Computed values

r2SCAN on HSE06 geometries predicts that Nb on Hf's site next to a vacancy of O in monoclinic HfO2 in P21/c (charge 0, spin 1/2, on the O site with 4 Hf at a mean 2.20 Å, about C1 symmetry, nucleus: Hf with 6 O at 2.03 to 2.24 Å, 3.41 Å from the atom with the most spin) (remark: hardly checked against measurements for such a metal; the isotropic part lacks core polarization) has an isotropic ¹⁷⁷Hf hyperfine coupling a of -9.60 MHz and an axial ¹⁷⁷Hf hyperfine coupling b (A∥ = a + 2b) of 0.92 MHz.